Simulation summary

- wurtzite aluminum nitride in P6_3mc, S_N-Ge_Al pair, charge -1, spin 1/2, about Cs symmetry, nucleus: N with 4 Al at 1.81 to 2.03 Å, 2.57 Å from the atom with the most spin: DD-PBE0 on HSE06 geometries isotropic ¹⁴N hyperfine coupling a 6.22 MHz, axial ¹⁴N hyperfine coupling b (A∥ = a + 2b) 1.51 MHz, quadrupole coupling eQVzz/h of ¹⁴N -1.04 MHz, net spin on the atom (in its Voronoi cell) 0.027 electrons